{"formula": "gas-phase reaction HfCl3(OtBu) → HfCl3(OH) + Me2C=CH2", "xc": "ωB97M-V//PBE0-D3(BJ) in PySCF", "remark": "not checked against measurements", "reaction enthalpy ΔHr at T = 298 K [kJ/mol]": 81.2}
{"formula": "amorphous multicomponent oxide with In, Ga and Zn cations in a mole ratio of 4:1:1", "case": "O atom (neighbours In at 2.06 Å (which has 5 O), In at 2.12 Å (5 O), In at 2.14 Å (5 O); 2.24 Å from the defect) at an O vacancy (charge +2; the missing O was bonded to 4 In; nearest metals In at 2.3 Å, In at 2.3 Å, In at 2.5 Å, In at 2.6 Å and Ga at 3.7 Å), spectral broadening 1 eV, measured ZnO peak used as the energy calibration standard", "xc": "LAK with a full core hole on r2SCAN geometries", "remark": "not checked against measurements; a learned potential made the glass", "oxygen K-edge photoabsorption cross section at peak 1 of 3 [Mb]": 1.08, "O K-edge absorption cross section at the 2nd of 3 peaks [Mb]": 0.70, "σ_peak (O K-edge XAS, peak 3 of 3) [Mb]": 0.51}
{"formula": "monoclinic (P21/c) ZrO2 with Al on 6.25% of the cation sites, Ge on 3.12% of the cation sites and compensating vacancies on 1.56% of the O sites", "case": "stress-free, one quasi-random Zr29Al2GeO63 cell", "xc": "DFT-LDA", "remark": "not checked against measurements", "direction-averaged optical permittivity": 5.14}
{"formula": "the reaction Al(CH3)3F* → Al(CH3)3* + F* on W(110)", "xc": "optB88-vdW//rev-vdW-DF2", "remark": "the same calculation in rev-vdW-DF2 missed its lab check; a pose with a barely broken bond is lower; only an estimate, as no saddle converged", "activation barrier relative to the adsorbed reactant [eV]": 0.05}
{"formula": "isolated system of one neutral hydrogen atom and one neutral lanthanum atom", "case": "collision treated classically, repulsive wall only, lowest state found, as a function of relative translational energy", "xc": "scalar-relativistic PBE0", "remark": "not checked against measurements", "elastic momentum-transfer cross section Qm at 100 eV [Å²]": 1.35, "elastic momentum-transfer cross section Qm at 300 eV [Å²]": 0.617, "elastic momentum-transfer cross section Qm at 1000 eV [Å²]": 0.224, "elastic momentum-transfer cross section Qm at 3000 eV [Å²]": 0.0737}
{"formula": "monoclinic HfO2", "sg": "P2_1/c", "case": "Fe_i, charge +3, 3 unpaired electrons, no free-carrier scattering, 1e20 defects/cm³, axes a < b < c", "xc": "r2SCAN + T-matrix and Boltzmann transport", "remark": "this method missed its lab check on dopants that give free carriers; the defect's scattering is probably a little low; leaves out scattering by the defect's spin or reorientation; the host's anharmonic force constants fit less well than usual", "lattice thermal conductivity along the a axis at 300 K [W m⁻¹ K⁻¹]": 10.5, "κL along b at 300 K [W m⁻¹ K⁻¹]": 11.2, "κph (⊥ ab, T = 300 K) [W m⁻¹ K⁻¹]": 8.97}
{"formula": "surface decomposition of Mo(CH2CHCHCH2)* to Mo* + CH2CHCHCH2* over Mo(110)", "xc": "optB88-vdW//rev-vdW-DF2", "remark": "this method puts whole depositions too far uphill", "surface reaction energy ΔE, each adsorbate in its own cell [eV]": 0.04}
{"formula": "gaseous MoCl2(NCMe)2⁻", "case": "quartet, anion of: bis(acetonitrile)dichloromolybdenum", "xc": "ωB97X-D3(BJ)", "remark": "a ground state's spin is unsure; the ion is at best metastable", "Hirshfeld charge q(Mo) [e]": 0.13, "Hirshfeld charge on each Cl atom [e]": -0.49, "Hirshfeld charge on each acetonitrile ligand [e]": -0.07, "Mo Hirshfeld spin population": 2.65, "Hirshfeld spin density on each chlorine atom": 0.11, "Hirshfeld spin population on each acetonitrile ligand": 0.06}
{"formula": "bare TiN(100) surface", "case": "tetrakis(dimethylamido)zirconium adsorbed on a full inhibitor layer of acetic acid (bound by AcOH → C2H3O2* + ½ H2; 5.6 per nm²), 10 Pa gas pressure, 1.78 nm² cell", "xc": "transition-state theory on optB88-vdW//r2SCAN+rVV10", "remark": "not checked against measurements; its electronic state is in doubt; with estimated vibrations", "log₁₀ of the equilibrium fractional surface coverage of the undissociated molecule at 250 °C, reactions excluded": -9.4}
{"formula": "w-AlN", "case": "Mg_Al–V_Al, ground-state structure at each charge state q", "xc": "HSE06 hybrid DFT", "remark": "the spin is unsure; not checked against measurements", "change in defect formation energy at -1.5% volumetric strain under hydrostatic deformation, charge state -1, Fermi level at the VBM [meV]": 171, "change in defect formation energy at +1.5% volumetric strain under hydrostatic deformation, charge state -1, Fermi level at the VBM [meV]": -187, "formation energy at -2% (001) biaxial strain relative to the unstrained crystal, charge state -1, Fermi level at the valence band maximum [meV]": 500, "formation energy at +2% (001) biaxial strain relative to the unstrained crystal, charge state -1, Fermi level at the valence band maximum [meV]": -654, "ΔE_form (-1% strain, uniaxial stress ∥ [100], q = -1, EF at VBM, most stable orientation) [meV]": 98, "ΔE_form (+1% strain, uniaxial stress ∥ [100], q = -1, EF at VBM, most stable orientation) [meV]": -118}
{"formula": "amorphous In-Ga-Zn oxide (In:Ga:Zn = 1:3:2)", "case": "O atom (bonded to 3 Ga and 1 Zn; 2.71 Å from the defect) at an O vacancy (charge +2; the missing O was bonded to 1 In, 1 Ga and 1 Zn; nearest metals Zn at 1.7 Å, Ga at 2.0 Å, In at 2.3 Å, Ga at 2.6 Å and Ga at 2.8 Å)", "xc": "r2SCAN meta-GGA", "remark": "not checked against measurements; a learned potential made the glass; without the cell's charged background, about 0.2 eV higher per unit of positive charge; with the core hole its sign may differ", "ΔEB(O 1s, initial state) with respect to the pristine-film O average [eV]": 1.40, "initial-state O 1s core-level binding energy shift relative to the same atom in the defect-free structure [eV]": 0.56}
{"formula": "monoclinic HfO2(001) between TaC(001) electrodes", "case": "mean line of the regular Ta atoms inside the electrode in a stack", "xc": "PBEsol ΔSCF on r2SCAN geometries", "remark": "one small model of the interface", "Ta 4f BE shift vs. TaF5(g) (solid from EF, gas from E_vac) [eV]": -11.60}
{"formula": "inward diffusion of C at the Al-terminated RuAl(100) surface", "case": "1.4 C atoms/nm², from its most stable site on the surface to that up to 2.15 Å deep", "xc": "RPBE + harmonic transition-state theory on rescaled rev-vdW-DF2 geometries and vibrations", "remark": "not checked against measurements", "decadic logarithm of the 200 °C rate coefficient in s⁻¹": -3.6, "decadic logarithm of the 300 °C rate coefficient in s⁻¹": -0.7, "decadic logarithm of the 400 °C rate coefficient in s⁻¹": 1.3}
{"formula": "GaAs (F-43m) with Se on 6.25% of the As sites (1.4×10²¹ cm⁻³)", "case": "periodic array of neutral dopants, at the undoped r2SCAN lattice, no spin-orbit coupling", "xc": "HSE06 on r2SCAN geometries", "remark": "not checked against measurements", "Fermi-surface band velocity as a fraction of the undoped band's, corrected for folding by the dopant superlattice": 0.98, "spectral weight retained by the unfolded band at EF [%]": 90, "Se character of the band at the Fermi surface [%]": 5.2, "fraction of the band on the replaced host atom prior to doping, at the Fermi surface [%]": 2.4}
{"formula": "gaseous Mo(NMe2)2", "case": "name: bis(dimethylamido)molybdenum", "xc": "ωB97M-V//ωB97X-D3(BJ)", "E(triplet) − E(quintet) [eV]": 0.31}
{"formula": "aqueous SiH(NH2)2-NHSiH3 + OH⁻ reaction (Si–N cleavage, cluster model of hydrogen-rich nitride or polysilazane)", "case": "explicit solvation by 3 further H2O, 1 mol dm⁻³ etchant, by an associative mechanism", "xc": "PBE0-D3(BJ)/SMD//B3LYP-D4", "remark": "this method missed its lab check", "ΔG(separated reactants → reactant complex) at 25 °C [kJ/mol]": 25.2, "G_rel of the 1st TS (forming Si–O bond, 25 °C, zero at separated reactants) [kJ/mol]": 56.3, "relative free energy ΔG of the adduct IM1 at 25 °C (separated reactants taken as zero) [kJ/mol]": 19.1, "free energy of the hydrogen-transfer transition state TS2 with respect to the isolated reactants at 25 °C [kJ/mol]": 54.1, "Gibbs free energy change from the separated reactants to the second intermediate, an adduct, at 25 °C [kJ/mol]": 42.9, "G_rel of the 3rd TS (Si-N bond-breaking step, T = 25 °C, zero at isolated reactants) [kJ/mol]": 51.6}
{"formula": "OSiO* → SiO* + O* step on ruthenium/silicon-terminated CsCl-type RuSi(110)", "xc": "r2SCAN+rVV10//rev-vdW-DF2", "remark": "the same calculation in rev-vdW-DF2 missed its lab check; the surface itself rearranges; a pose that displaces a surface atom is lower", "activation barrier relative to the adsorbed reactant [eV]": 1.17}
{"formula": "indium interstitial in amorphous Al2O3", "case": "in charge state +1, EF = (E_VBM + E_CBM)/2, averaged over the most favourable site per cell", "xc": "PBEsol on r2SCAN geometries", "remark": "not checked against measurements; a learned potential made the glass", "solution energy relative to bulk In [eV]": 1.13, "solution energy with a gas-phase In atom as reference [eV]": -1.59}
{"formula": "Ru at the Σ3 (112)[1-10] symmetric tilt grain boundary in fcc Cu", "case": "substituting for Cu, 1.6 solute atoms per nm²", "xc": "PBEsol + Landauer transport", "remark": "the same calculation in r2SCAN missed its lab check on pure metals' clean boundaries; may not be converged", "additional specific resistance due to the solute [fΩ m²]": 0.211, "specific resistance (resistance × area) [fΩ m²]": 0.315, "mean electron reflection probability [%]": 26.2, "G/A (Landauer) [×10¹⁵ S/m²]": 0.8321}
{"formula": "amorphous In-Ga-O with In:Ga = 1:5", "case": "O atom (bonded to 1 In and 2 Ga at 1.84 to 2.07 Å) (the higher in coupling of 2 such), quenched structure 1, no defects", "xc": "HSE06 on r2SCAN geometries", "remark": "such values missed their lab check; a learned potential made the glass", "nuclear quadrupole coupling constant C_Q of ¹⁷O [MHz]": 5.65}
{"formula": "tantalum cluster (n = 6) on a bare GaN(10-10) substrate", "xc": "r2SCAN+rVV10", "remark": "this method missed its lab check; reactions weren't searched for, so a lower one may exist", "energy difference E(surface bonds broken) − E(lowest intact form) [eV]": -1.38}
{"formula": "gaseous W(C2Me2)(CO)4⁺", "case": "doublet, cation of: (2-butyne)tetracarbonyltungsten", "xc": "ωB97X-D3(BJ)", "E_ZPE [eV]": 3.259}
{"formula": "alpha-quartz SiO2", "case": "As_Si–C_Si, charge +1, atom: O with 1 As at 1.62 Å, 1.6 Å from the defect", "xc": "r2SCAN meta-GGA", "ground-state partial charge on oxygen from Bader analysis [e]": -1.08, "O Bader charge variation ΔQ with respect to the perfect lattice [e]": 0.54}
{"formula": "amorphous In-Ga oxide (In:Ga = 3:1)", "case": "In atom (with a share of the trapped electrons; neighbours O at 2.11, 2.17, 2.28 and 2.58 Å; nearest metal In at 2.79 Å; 2.97 Å from the defect) at an O vacancy holding one H (charge -1; as H on metal; the missing O was bonded to 3 In and 1 Ga; nearest metals Ga at 1.6 Å, In at 2.3 Å, In at 2.6 Å, In at 3.0 Å and In at 3.6 Å)", "xc": "HSE06 on r2SCAN geometries", "remark": "such values missed their lab check, which had only other elements; a learned potential made the glass; it may ionize in a larger cell; metals trap two of the electrons, and in HSE06 such forms are almost never as stable as charge +1", "¹¹⁵In nuclear quadrupole coupling constant (C_Q) [MHz]": 265, "asymmetry ηQ of the quadrupole coupling tensor": 0.78}
{"formula": "monolayer MoSe2 on a polar monolayer of CuBiP2Se6", "case": "2×2 on 1×1 cells, the polar layer strained to fit, as the polar layer's dipole switches from away from MoSe2 to toward it", "xc": "optB86b-vdW", "remark": "not checked against measurements", "energy difference per unit area (final minus initial) [meV/Å^2]": -1.05, "change in electrostatic potential difference (top vacuum minus bottom vacuum) [V]": 0.650, "change in valence band offset (MoSe2 VBM minus polar-layer VBM) [eV]": -0.364, "shift in mean atomic-site electrostatic potential of MoSe2 with respect to that of the polar layer [V]": 0.346}
{"formula": "a-InGaZnO4", "case": "Zn atom (bonded to 4 O; 4.00 Å from the defect) at an O vacancy (charge +2; the missing O was bonded to 1 In, 1 Ga and 2 Zn; nearest metals Zn at 1.9 Å, Ga at 2.1 Å, Zn at 2.5 Å, In at 3.0 Å and Ga at 3.1 Å)", "xc": "LAK on r2SCAN geometries", "remark": "such values missed their lab check; a learned potential made the glass", "C_Q(⁶⁷Zn) [MHz]": 13.5}
{"formula": "NiSi thermal ALD (Ni(Me-amd)2/purge/Si3H8/purge) on NiSi(111) with mixed Ni/Si termination", "case": "doses: 10 Pa for 2 s then 100 Pa for 10 s, with 5 s purges, Me-amd: N,N'-dimethylacetamidinate", "xc": "a mean-field microkinetic model on rev-vdW-DF2 (worse than guessing on published processes)", "remark": "this model missed its lab check; growth from the precursor alone may be false; the precursor already loosens a ligand as it lands; the model has no sink for the precursor's carbon, so any that stays limits growth; saturation is unsure, as dense layers rebuild the surface; no growth of NiSi, with solid C favoured; that may be false, as this functional puts deposition too far uphill", "net Ni loading per cycle at T = 100 °C [atoms/nm²]": 0.00, "net Si loading per cycle at T = 100 °C [atoms/nm²]": 0.00}
{"formula": "Pt(MeCp)Me3 adsorbed on bare InP(110)", "case": "molecular adsorption, coverage 0.68 nm⁻²", "xc": "HSE06-D3//r2SCAN+rVV10", "remark": "the same calculation in r2SCAN+rVV10 missed its lab check; partly dissociated, with a bond stretched by over 18%", "Ead (negative values indicate attraction to the surface) [eV]": -1.53}
{"formula": "gaseous SeH(OtBu)", "case": "name: (tert-butoxo)hydridoselenium", "xc": "CCSD(T)//ωB97X-D3(BJ)", "remark": "not checked against measurements; the ion is at best metastable", "AIE [eV]": 8.32}
{"formula": "isolated system of one neutral molybdenum atom and one neutral cadmium atom", "case": "different orbitals for different spins, lowest state found", "xc": "scalar-relativistic r2SCAN", "total spin squared ⟨S²⟩ at an interatomic distance of 1.4 Å": 6.01, "total spin squared ⟨S²⟩ at an interatomic distance of 1.5 Å": 6.16, "total spin squared ⟨S²⟩ at an interatomic distance of 1.6 Å": 6.14, "total spin squared ⟨S²⟩ at an interatomic distance of 1.8 Å": 12.01, "total spin squared ⟨S²⟩ at an interatomic distance of 2 Å": 12.01, "total spin squared ⟨S²⟩ at an interatomic distance of 2.2 Å": 12.01}
{"formula": "Pt adatom on a free-standing 1H-WSe2 monolayer with a nearest-neighbour Se divacancy in the top layer", "xc": "HSE06+rVV10 on r2SCAN+rVV10 geometries", "remark": "not checked against measurements; the path crosses beside the opening", "activation energy for passing through the sheet from above, starting from the landing site [eV]": 4.63, "crossing barrier from the lower face to the upper face, with the landed adatom as initial state [eV]": 1.33}
{"formula": "gaseous Mo(CO)3(NH3)", "case": "name: amminetricarbonylmolybdenum", "xc": "ωB97M-V//ωB97X-D3(BJ)", "Mo 4d AO contribution to the ionized MO (vertical ionization) [%]": 69, "O 2p AO contribution to the ionized MO (vertical ionization) [%]": 18, "C 2p AO contribution to the ionized MO (vertical ionization) [%]": 10, "RMS radius of the orbital vacated by vertical ionization [Å]": 1.7}